VNiB (131) surface (space group Cmcm), without spin polarization
functional: r²SCAN
work function: 4.29 eV

CrO2 (space group Pnma), (101) surface
functional: r2SCAN+U+rVV10
work function: 6.60 eV